Simulation summary

Li2NbO6Ta (P4/m) was studied in LDA (remark: doubtful), where its directional harmonic mean hole mass ⟨1/mh*⟩⁻¹ equals 1.765 m₀.
wurtzite gallium monoarsenide (P6_3mc) ((0001) plane strained biaxially by -0.75%) was studied in RPBE, where its wavenumber of the lowest-lying optical phonon at the Brillouin zone centre (negative if imaginary) equals 56.62 1/cm.